## WPtPd (1 0 0) surface [Imm2, #44], film thickness 6.9 Å
PBEsol results
work function φ: 4.9 eV

## Hf2ZrSe5Te, ultrathin sheet
PBE results
remark: doubtful
work function φ: 4.9 eV

## SnGeO4, (100) slab, film thickness ca. 10 Å, Miller indices {110} in the underlying tetragonal lattice, S substitution at the outermost O positions
PBE+D3(BJ) results
work function φ: 5.7 eV

## MnAu2 (0 0 1) surface [I4/mmm, #139], film thickness 12.9 Å
PBE results
work function φ: 4.8 eV

## CuBr2, ultrathin sheet
PBE+D3(BJ) results
remark: doubtful
work function φ: 5.7 eV

## Ta2WCN2 (0 1 0) surface [Amm2, #38], film thickness 8.8 Å
PBEsol results
work function φ: 4.5 eV

## 1T-NbS2 [P-3m1], sheet, 3 layers
PBE+D3(BJ) results
work function φ: 5.4 eV

## W2MoSi6 (1 0 0) surface [Fmmm, #69], film thickness 6.8 Å
WC results
work function φ: 4.2 eV